First-principles data

Calculations on BiThO3(IO3) (#29) with r2SCAN+D4 yield a static relative permittivity of 27.7. With r2SCAN+D4, we obtain for Ti(SCN)2Cl2 (#14) a static relative permittivity of 14.2. Calculations on LaMgNSe (#156) with r2SCAN meta-GGA yield a static relative permittivity of 15.9. Calculations on Cu2AlRhO4 (#12) with r2SCAN meta-GGA yield a static relative permittivity of 9.9. With r2SCAN meta-GGA, we obtain for GeAsSe (#52) a static relative permittivity of 9.8. Calculations on Rb2CuRhBr6 (#164) with r2SCAN+rVV10 yield a static relative permittivity of 8.9. With HSE06 hybrid DFT, we obtain for KLuO2 (#166) a static relative permittivity of 13.2. With r2SCAN meta-GGA, we obtain for RbHClF (#31) a static relative permittivity of 4.8.